Simulation summary

| formula | space group | theory | result |
|---|---|---|---|
| NaMnSi<sub>2</sub>O<sub>6</sub> pyroxene | - | r2SCAN+U | Na root mean square displacement (1D RMSD) at 0 K 0.063 Å; Mn root mean square displacement (1D RMSD) at 0 K 0.037 Å; Si root mean square displacement (1D RMSD) at 0 K 0.040 Å; O root mean square displacement (1D RMSD) at 0 K 0.055 Å |
| Ba<sub>3</sub>Fe<sub>2</sub>SnO<sub>9</sub> | P-3m1, trigonal | r2SCAN+U | Ba root mean square displacement (1D RMSD) at 0 K 0.033 Å; Fe root mean square displacement (1D RMSD) at 0 K 0.038 Å; Sn root mean square displacement (1D RMSD) at 0 K 0.029 Å; O root mean square displacement (1D RMSD) at 0 K 0.063 Å |
| CaHI | P4/nmm | r2SCAN+rVV10 | Ca root mean square displacement (1D RMSD) at 0 K 0.054 Å; H root mean square displacement (1D RMSD) at 0 K 0.139 Å; I root mean square displacement (1D RMSD) at 0 K 0.044 Å |
| InSb<sub>3</sub>F<sub>18</sub> | P-3c1, trigonal | r2SCAN+rVV10 | In root mean square displacement (1D RMSD) at 0 K 0.038 Å; Sb root mean square displacement (1D RMSD) at 0 K 0.038 Å; F root mean square displacement (1D RMSD) at 0 K 0.068 Å |
| yttrium disulfide | P2<sub>1</sub>/c, monoclinic | r2SCAN meta-GGA | Y root mean square displacement (1D RMSD) at 0 K 0.040 Å; S root mean square displacement (1D RMSD) at 0 K 0.051 Å |
| Zr<sub>3</sub>In | Pm-3m, cubic | r2SCAN meta-GGA | Zr root mean square displacement (1D RMSD) at 0 K 0.038 Å; In root mean square displacement (1D RMSD) at 0 K 0.036 Å |
| potassium ditellurite | P2<sub>1</sub>/c, monoclinic | r2SCAN meta-GGA | K root mean square displacement (1D RMSD) at 0 K 0.061 Å; Te root mean square displacement (1D RMSD) at 0 K 0.038 Å; O root mean square displacement (1D RMSD) at 0 K 0.067 Å |
| MgCrBO<sub>4</sub> | Pnma, orthorhombic | r2SCAN+U | Mg root mean square displacement (1D RMSD) at 0 K 0.048 Å; Cr root mean square displacement (1D RMSD) at 0 K 0.035 Å; B root mean square displacement (1D RMSD) at 0 K 0.049 Å; O root mean square displacement (1D RMSD) at 0 K 0.049 Å |
| Si3C | P-4m2 | r2SCAN meta-GGA | Si root mean square displacement (1D RMSD) at 0 K 0.046 Å; C root mean square displacement (1D RMSD) at 0 K 0.054 Å |
| ZnAs2 | P21/c | r2SCAN meta-GGA | Zn root mean square displacement (1D RMSD) at 0 K 0.047 Å; As root mean square displacement (1D RMSD) at 0 K 0.041 Å |
| La<sub>2</sub>BiNiO<sub>6</sub> | P2<sub>1</sub>/c, monoclinic | r2SCAN+U | La root mean square displacement (1D RMSD) at 0 K 0.035 Å; Bi root mean square displacement (1D RMSD) at 0 K 0.029 Å; Ni root mean square displacement (1D RMSD) at 0 K 0.040 Å; O root mean square displacement (1D RMSD) at 0 K 0.062 Å |
| KY2CuS4 | Cmcm | r2SCAN meta-GGA | K root mean square displacement (1D RMSD) at 0 K 0.063 Å; Y root mean square displacement (1D RMSD) at 0 K 0.040 Å; Cu root mean square displacement (1D RMSD) at 0 K 0.050 Å; S root mean square displacement (1D RMSD) at 0 K 0.052 Å |
| CaSc<sub>3</sub>(BO<sub>3</sub>)<sub>4</sub> | R32, rhombohedral | r2SCAN meta-GGA | Ca root mean square displacement (1D RMSD) at 0 K 0.055 Å; Sc root mean square displacement (1D RMSD) at 0 K 0.044 Å; B root mean square displacement (1D RMSD) at 0 K 0.054 Å; O root mean square displacement (1D RMSD) at 0 K 0.060 Å |
| CaLa<sub>2</sub>RhO<sub>6</sub> | P2<sub>1</sub>/c, monoclinic | r2SCAN meta-GGA | Ca root mean square displacement (1D RMSD) at 0 K 0.043 Å; La root mean square displacement (1D RMSD) at 0 K 0.035 Å; Rh root mean square displacement (1D RMSD) at 0 K 0.030 Å; O root mean square displacement (1D RMSD) at 0 K 0.059 Å |
| SnGeS<sub>3</sub> | P2<sub>1</sub>/c, monoclinic | r2SCAN+rVV10 | Sn root mean square displacement (1D RMSD) at 0 K 0.048 Å; Ge root mean square displacement (1D RMSD) at 0 K 0.043 Å; S root mean square displacement (1D RMSD) at 0 K 0.057 Å |
| CaCuO<sub>2</sub> | Cmmm, orthorhombic | r2SCAN meta-GGA | Ca root mean square displacement (1D RMSD) at 0 K 0.048 Å; Cu root mean square displacement (1D RMSD) at 0 K 0.040 Å; O root mean square displacement (1D RMSD) at 0 K 0.059 Å |